Q: What does r2SCAN give for La₃Pd₄Zn₄ (Immm)?
A: The average La Bader charge is 1.49 e, the average Pd Bader charge is -1.09 e and the average Zn Bader charge is -0.03 e.

Q: What does r2SCAN+U+rVV10 give for CsLiFe₂Br₈ (C2/m)?
A: The average Cs Bader charge is 0.88 e, the average Li Bader charge is 0.91 e, the average Fe Bader charge is 1.43 e and the average Br Bader charge is -0.58 e.

Task: estimate the r2SCAN result for Zr₃Ni₁₂Al (P4/mmm).
Answer: average Zr Bader charge 1.57 e, average Ni Bader charge -0.56 e and average Al Bader charge 1.95 e

Q: What does r2SCAN+rVV10 give for Ba₁₀N₅AtBr₄ (R3̄m)?
A: The average Ba Bader charge is 1.34 e, the average N Bader charge is -1.86 e, the average At Bader charge is -0.76 e and the average Br Bader charge is -0.82 e.

Task: estimate the r2SCAN result for Li₃CuNp₂Se₆ (C2/m).
Answer: average Li Bader charge 0.91 e, average Cu Bader charge 0.55 e, average Np Bader charge 1.89 e and average Se Bader charge -1.18 e

Q: What does r2SCAN give for Ti₅SnSb₂ (I4/mcm)?
A: The average Ti Bader charge is 0.95 e, the average Sn Bader charge is -1.34 e and the average Sb Bader charge is -1.71 e.

Task: estimate the r2SCAN result for RbC₂N₃ (P2₁/c).
Answer: average Rb Bader charge 0.88 e, average C Bader charge 1.66 e and average N Bader charge -1.40 e

Q: What does r2SCAN+rVV10 give for Sr₅Si₂P₆ (Pbam)?
A: The average Sr Bader charge is 1.42 e, the average Si Bader charge is 1.49 e and the average P Bader charge is -1.68 e.

Q: What does r2SCAN give for SrAgP3O9 (P-1)?
A: The average Ag Bader charge is 0.75 e, the average Sr Bader charge is 1.72 e, the average P Bader charge is 3.87 e and the average O Bader charge is -1.56 e.

Task: estimate the r2SCAN result for Rb3Sr(PO4)2 (C2/m).
Answer: average Rb Bader charge 0.88 e, average Sr Bader charge 1.68 e, average P Bader charge 3.85 e and average O Bader charge -1.50 e

Q: What does r2SCAN give for La₆ScAg₅ (Cmmm)?
A: The average La Bader charge is 1.13 e, the average Sc Bader charge is 0.54 e and the average Ag Bader charge is -1.46 e.

Task: estimate the r2SCAN result for Sc₆AsP₂Te₃ (C2/m).
Answer: average Sc Bader charge 1.62 e, average As Bader charge -1.86 e, average P Bader charge -1.99 e and average Te Bader charge -1.31 e

Task: estimate the r2SCAN result for PdZn₅ (Cmmm).
Answer: average Pd Bader charge -0.64 e and average Zn Bader charge 0.13 e

Task: estimate the r2SCAN result for NbRhZn (Imm2).
Answer: average Nb Bader charge 1.01 e, average Rh Bader charge -0.94 e and average Zn Bader charge -0.07 e

Task: estimate the r2SCAN result for Sc₂Zn₃Al₃ (Pm).
Answer: average Sc Bader charge 1.37 e, average Zn Bader charge -0.75 e and average Al Bader charge -0.17 e

Task: estimate the r2SCAN result for ZrNbCu2Si4 (P4mm).
Answer: average Zr Bader charge 1.46 e, average Nb Bader charge 1.02 e, average Cu Bader charge -0.24 e and average Si Bader charge -0.50 e

Q: What does r2SCAN+U give for Rb₂ZnNp₃O₁₂ (C2/m)?
A: The average Rb Bader charge is 0.93 e, the average Zn Bader charge is 1.47 e, the average Np Bader charge is 2.94 e and the average O Bader charge is -1.01 e.

Q: What does r2SCAN give for ZrPTe (Immm)?
A: The average Zr Bader charge is 1.73 e, the average P Bader charge is -0.93 e and the average Te Bader charge is -0.80 e.

Q: What does r2SCAN give for Li₂Sc₂NpS₆ (C2/m)?
A: The average Li Bader charge is 0.91 e, the average Sc Bader charge is 1.88 e, the average Np Bader charge is 2.03 e and the average S Bader charge is -1.27 e.

Task: estimate the r2SCAN result for SrHgCd₂F₈ (Pmmm).
Answer: average Sr Bader charge 1.72 e, average Hg Bader charge 1.37 e, average Cd Bader charge 1.54 e and average F Bader charge -0.77 e

Task: estimate the r2SCAN+rVV10 result for C₈H₈Cl₂O₄S (P1̄).
Answer: average C Bader charge 0.49 e, average H Bader charge 0.15 e, average O Bader charge -1.19 e, average S Bader charge 0.04 e and average Cl Bader charge -0.20 e

Q: What does r2SCAN give for AgSO₃F (P2₁)?
A: The average Ag Bader charge is 0.81 e, the average S Bader charge is 4.04 e, the average O Bader charge is -1.37 e and the average F Bader charge is -0.73 e.

Task: estimate the r2SCAN+U result for Sr₅Fe₃F₁₉ (Cc).
Answer: average Sr Bader charge 1.75 e, average Fe Bader charge 2.13 e and average F Bader charge -0.80 e

Q: What does r2SCAN give for FePd₄Cu₄ (I4/mmm)?
A: The average Fe Bader charge is 0.73 e, the average Pd Bader charge is -0.31 e and the average Cu Bader charge is 0.13 e.

Task: estimate the r2SCAN+U+rVV10 result for Rb₃Hg₂MnCl₉ (P3̄m1).
Answer: average Rb Bader charge 0.89 e, average Hg Bader charge 0.97 e, average Mn Bader charge 1.47 e and average Cl Bader charge -0.68 e

Task: estimate the r2SCAN result for Y₂PtS (R3̄m).
Answer: average Y Bader charge 1.82 e, average Pt Bader charge -2.08 e and average S Bader charge -1.56 e

Task: estimate the r2SCAN result for Y₂AgGa₈ (P4/mmm).
Answer: average Y Bader charge 1.50 e, average Ag Bader charge -0.59 e and average Ga Bader charge -0.30 e

Q: What does r2SCAN give for Ce2SbO2 (I4/mmm)?
A: The average Ce Bader charge is 1.98 e, the average Sb Bader charge is -1.35 e and the average O Bader charge is -1.31 e.

Q: What does r2SCAN give for MgCrV₃S₈ (R3m)?
A: The average Mg Bader charge is 1.67 e, the average Cr Bader charge is 1.40 e, the average V Bader charge is 1.59 e and the average S Bader charge is -0.98 e.

Q: What does r2SCAN+rVV10 give for Y₅CTe₄ (I4)?
A: The average Y Bader charge is 1.67 e, the average C Bader charge is -2.41 e and the average Te Bader charge is -1.48 e.

Q: What does r2SCAN+rVV10 give for CsTlIn₂I₈ (R3̄)?
A: The average Cs Bader charge is 0.86 e, the average Tl Bader charge is 0.62 e, the average In Bader charge is 1.14 e and the average I Bader charge is -0.47 e.

Q: What does r2SCAN give for Zr₄Nb₂Au₃C₃ (C2/c)?
A: The average Zr Bader charge is 1.77 e, the average Nb Bader charge is 1.42 e, the average Au Bader charge is -1.25 e and the average C Bader charge is -2.05 e.